DFT results

O-vacancy defect near the Hf₀.₅Zr₀.₅O₂(100) (orthorhombic)/SiO₂ (amorphous) interface, in orthorhombic Hf₀.₅Zr₀.₅O₂, 0.3 Å from interface 1 by HISS (remark: one site in one model; a metastable level in HSE06; the same calculation in HSE06 missed its lab check) → trap level Et(+2/+1) referenced to EV of orthorhombic Hf₀.₅Zr₀.₅O₂ 5.31 eV, trap level Et(+1/0) referenced to EV of orthorhombic Hf₀.₅Zr₀.₅O₂ 3.77 eV